First-principles data

low cristobalite (silicon dioxide); DFT-LDA; electron effective mass 0.52 m_e [observed: SiO2 (amorphous): electron mass = 0.5 m_e (film, tunnelling effective mass, thermally grown thin oxide, Fowler-Nordheim tunnelling)]
Fe3SeO6 (R3, No. 146); r²SCAN; magnetic moment 0.44 μB/atom
Mg4Cd3O7 (Imm2, No. 44), under uniaxial strain of -1% in the [010] direction; mBJ; hole mass (harmonic mean over directions) 1.779 m_e
SnMn3 (P63/mmc, No. 194), ferromagnetic; GGA-PBEsol; magnetic moment 1.28 μB/atom
TaK2PO6 (Fm-3m, No. 225); DFT-LDA; hole mass (harmonic mean over directions) 1.310 m_e
Al2Ti5C3 MAX phase; GGA-PBE (remark: doubtful: it includes the strain energy of another functional's geometry); formation energy -0.79 eV/atom
orthorhombic dicalcium silicide, under uniaxial strain of -3% in the [010] direction; PW91; hole mass (harmonic mean over directions) 0.476 m_e
Zr2MgN3I (P4/mmm, No. 123); GGA-PBEsol (remark: without LO-TO splitting); highest zone-center phonon 652 cm-1